| crystal | symmetry | functional | remark | result |
|---|---|---|---|---|
| monoclinic Y4PTe2Se | P2/m, no. 10 | r2SCAN+rVV10 | - | band centre from the Fermi level (filled shells, Te 5p) -4.10 eV; electrons per atom (filled shells, Se 4p) 4.6; band centre from the Fermi level (filled shells, Se 4p) -5.19 eV |
| triclinic MoDyO4Br | P-1, no. 2 | r2SCAN shifted to the HSE06 gap | 4f levels left out | onset of direct absorption at 1 per μm 3.92 eV; computed onset above band gap 0.99 eV; onset of direct absorption at 10 per μm 4.40 eV; direct absorption at 589 nm 0.00 per μm; efficiency of an ideal solar cell 0.5 μm thick by direct absorption 0.5 % |
| C5H5BrCuIN2 | P21/c | r2SCAN with spin–orbit coupling | - | r2SCAN gap with the coupling 1.79 eV |
| cubic ordered Zr0.5Ti0.5Co | Fm-3m, no. 225 | r2SCAN | - | interband ε2 (0.5 eV) 24; interband ε2 (0.75 eV) 22; interband ε2 (1 eV) 16; interband ε2 (1.25 eV) 13; interband ε2 (1.5 eV) 16; interband ε2 (2 eV) 19 |
| orthorhombic GeB2S4 | Cccm, no. 66 | r2SCAN with spin–orbit coupling | - | valence spin splitting 0.00 meV; valence spin splitting coefficient α 0.00 eV Å; conduction spin splitting 0.00 meV; conduction spin splitting coefficient α 0.00 eV Å |
| monoclinic UPb2S4I | C2/m, no. 12 | r2SCAN+rVV10 | - | nearest neighbours (U–S) 2.56 Å; nearest neighbours (Pb–S) 2.81 Å; nearest neighbours (Pb–I) 3.32 Å |
| Na2LiPaSe4 | P2/m | r2SCAN+rVV10 | - | hole mass (at 15° from [10−1]) 0.83 m_e; hole mass (at 13° from [101]) 1.8 m_e; hole mass (along b) 2.1 m_e |
| rhombohedral Ga2CuPd4Y | R-3m, no. 166 | r2SCAN | - | plasma frequency 5.45 eV; rms Fermi velocity 6.21 ×10⁵ m/s; resistivity times mean free path 11.1 ×10⁻¹⁶ Ω m²; lowest plasma frequency 4.15 eV; highest plasma frequency 5.99 eV; resistivity times mean free path along best axis 9.75 ×10⁻¹⁶ Ω m² |
| C15H15CuNO5 | P21 | r2SCAN+rVV10 | - | net magnetic moment 0.03 μB per atom |
| orthorhombic Ce2GeTaN5 | Cmc2_1, no. 36 | r2SCAN | - | net magnetic moment 0.08 μB per atom |
| trigonal SnGa2Au2La | P-3m1, no. 164 | r2SCAN | - | mean Bader basin volume (La) 22.2 Å³; mean Bader basin volume (Au) 25.3 Å³; mean Bader basin volume (Ga) 17.8 Å³; mean Bader basin volume (Sn) 21.8 Å³ |
| Ac2CoFeO6 | P4/mmm | r2SCAN+U | - | net magnetic moment 0.00 μB per atom |